Simulation summary

PBE gives HfSiSe(100) surface (P4/nmm, no. 129) (thickness t = 3.6 Å) a surface energy of 1.2 J/m2.

PBEsol predicts that Ga3InAs4(010) surface (Cm, no. 8) (thickness t = 6.1 Å) has a surface energy of 0.6 J/m2.

r2SCAN gives B3SbAs2(010) surface (Imm2, no. 44) (thickness t = 15.7 Å) a surface energy of 1.6 J/m2.

LDA predicts that the (110) surface of zinc-blende BP (F-43m) (6.4 Å film) (remark: doubtful: it includes the strain energy of another functional's geometry) has a surface energy of 2.3 J/m2.